DFT results

compound, system, theory, remark, result
freestanding rutile-type TiO₂ (P42/mnm) nanosheet with (101) faces and a thickness of 6 cation layers, "2×1 periodicity, each surface with 1 × (3 O swapped for 2 N) per 50 Å² cell", one-shot HSE06 on r2SCAN+rVV10 orbitals and geometries, not checked against measurements; one-shot gaps come out too wide in this compound; the k-mesh can miss a band edge, electron affinity measured from the bulk EC to the mean of the two surface vacuum levels 4.28 eV
a free-standing (111) film of 5 cation layers cut from polar orthorhombic (Pca21) HfO2, "polar axis c, 1×2 cell, with 1 × (O²⁻ added on the positive face and O²⁻ taken off on the negative face) per 90 Å² cell", r2SCAN+rVV10, not checked against measurements; the k-mesh can miss a band edge, electron affinity χ of the positively poled surface 2.86 eV
unsupported 8-cation-layer (011) slab cleaved from ferroelectric o-Hf₀.₅Zr₀.₅O₂ (Pca21), "polar axis: c, ordering: alternate Hf/Zr planes, surface substitution: O → NH, count on each face: 3 per 37 Å² cell", one-shot HSE06 on r2SCAN+rVV10 orbitals and geometries, not checked against measurements; it may have no barrier to the lower form; sensitive to the arrangement of H; only metastable; the k-mesh can miss a band edge, "χ (bulk CBM, P⁻ surface) 0.59 eV"